Formula; Symmetry; Case; Theory; Result
wurtzite GaN; -; zinc–cadmium defect pair (ZnGa–CdGa), charge 0, spin 1, about C1 symmetry; DD-PBE0 on HSE06 geometries; "summed spin population Σρ(Cd) 0.07 electrons; summed spin population Σρ(Ga) -0.04 electrons; summed spin population Σρ(N) 1.94 electrons; summed spin population Σρ(Zn) 0.04 electrons"
bixbyite In2O3; Ia-3; Cd on In's site, charge 0, spin 1/2, on the In site with 6 O at a mean 2.19 Å, about C2 symmetry; DD-PBE0 on HSE06 geometries; "summed spin population Σρ(Cd) 0.09 electrons; summed spin population Σρ(In) -0.03 electrons; summed spin population Σρ(O) 0.94 electrons"